Calculated properties

Crystal & Symmetry & Method & Result \\
\hline
HfRh4Zn2Al & P4/mmm & r2SCAN meta-GGA & ε_2 at 3 eV excluding the intraband (Drude) term 15; ε_2 at 5 eV excluding the intraband (Drude) term 8.2 \\
Y-Pd-In compound YPdIn2 & Cmcm & r2SCAN meta-GGA & ε_2 at 3 eV excluding the intraband (Drude) term 11; ε_2 at 5 eV excluding the intraband (Drude) term 7.2 \\
Ni-Zn-In compound Ni2Zn3In & P6/mmm & r2SCAN meta-GGA & ε_2 at 3 eV excluding the intraband (Drude) term 17; ε_2 at 5 eV excluding the intraband (Drude) term 7.4 \\
SrRh4B4 (strontium rhodium boride) & P4_2/n & r2SCAN meta-GGA & ε_2 at 3 eV excluding the intraband (Drude) term 14; ε_2 at 5 eV excluding the intraband (Drude) term 7.7 \\
Cs3PtP2 (cesium platinum phosphide) & C2/c & r²SCAN+rVV10 & ε_2 at 3 eV excluding the intraband (Drude) term 3.4; ε_2 at 5 eV excluding the intraband (Drude) term 3.7 \\
Y-Ti-Ir compound YTiIr2 & Fm-3m & r2SCAN meta-GGA & ε_2 at 3 eV excluding the intraband (Drude) term 15; ε_2 at 5 eV excluding the intraband (Drude) term 9.4 \\
Li2CuAs (lithium copper arsenide) & P6_3/mmc & r2SCAN meta-GGA & ε_2 at 0.5 eV excluding the intraband (Drude) term 0.66; ε_2 at 0.75 eV excluding the intraband (Drude) term 0.13; ε_2 at 1 eV excluding the intraband (Drude) term 0.18; ε_2 at 1.25 eV excluding the intraband (Drude) term 0.57; ε_2 at 1.5 eV excluding the intraband (Drude) term 1.3; ε_2 at 2 eV excluding the intraband (Drude) term 5.0 \\
Rh-Fe-Al compound Rh2FeAl & P4/mmm & r2SCAN meta-GGA & ε_2 at 0.5 eV excluding the intraband (Drude) term 24; ε_2 at 0.75 eV excluding the intraband (Drude) term 22; ε_2 at 1 eV excluding the intraband (Drude) term 19; ε_2 at 1.25 eV excluding the intraband (Drude) term 17; ε_2 at 1.5 eV excluding the intraband (Drude) term 24; ε_2 at 2 eV excluding the intraband (Drude) term 20 \\
Ca3MgGa & Cmcm & r2SCAN meta-GGA & ε_2 at 0.5 eV excluding the intraband (Drude) term 77; ε_2 at 0.75 eV excluding the intraband (Drude) term 51; ε_2 at 1 eV excluding the intraband (Drude) term 30; ε_2 at 1.25 eV excluding the intraband (Drude) term 25; ε_2 at 1.5 eV excluding the intraband (Drude) term 17; ε_2 at 2 eV excluding the intraband (Drude) term 8.7 \\
Nb-V-Ni-Rh compound NbVNiRh & Pmmm & r2SCAN meta-GGA & ε_2 at 0.5 eV excluding the intraband (Drude) term 77; ε_2 at 0.75 eV excluding the intraband (Drude) term 66; ε_2 at 1 eV excluding the intraband (Drude) term 53; ε_2 at 1.25 eV excluding the intraband (Drude) term 45; ε_2 at 1.5 eV excluding the intraband (Drude) term 42; ε_2 at 2 eV excluding the intraband (Drude) term 29 \\
Ba-Mg-Rh-Ga compound BaMg2RhGa & P4/mmm & r2SCAN meta-GGA & ε_2 at 3 eV excluding the intraband (Drude) term 14; ε_2 at 5 eV excluding the intraband (Drude) term 4.9 \\
SrAgGe & Imm2 & r2SCAN meta-GGA & ε_2 at 3 eV excluding the intraband (Drude) term 14; ε_2 at 5 eV excluding the intraband (Drude) term 4.6 \\
RuIrZnGe (ruthenium iridium zinc germanide) & F-43m & r2SCAN meta-GGA & ε_2 at 3 eV excluding the intraband (Drude) term 13; ε_2 at 5 eV excluding the intraband (Drude) term 7.6 \\
Rh-Pt-Zn compound RhPtZn6 & Fmmm & r2SCAN meta-GGA & ε_2 at 0.5 eV excluding the intraband (Drude) term 78; ε_2 at 0.75 eV excluding the intraband (Drude) term 37; ε_2 at 1 eV excluding the intraband (Drude) term 33; ε_2 at 1.25 eV excluding the intraband (Drude) term 33; ε_2 at 1.5 eV excluding the intraband (Drude) term 23; ε_2 at 2 eV excluding the intraband (Drude) term 13 \\
Ta-Ru-Pd compound Ta2Ru3Pd3 & Pmmm & r2SCAN meta-GGA & ε_2 at 3 eV excluding the intraband (Drude) term 29; ε_2 at 5 eV excluding the intraband (Drude) term 10 \\
CaSn2Ge (calcium tin germanide) & P4/mmm & r2SCAN meta-GGA & ε_2 at 0.5 eV excluding the intraband (Drude) term 180; ε_2 at 0.75 eV excluding the intraband (Drude) term 123; ε_2 at 1 eV excluding the intraband (Drude) term 87; ε_2 at 1.25 eV excluding the intraband (Drude) term 51; ε_2 at 1.5 eV excluding the intraband (Drude) term 35; ε_2 at 2 eV excluding the intraband (Drude) term 21 \\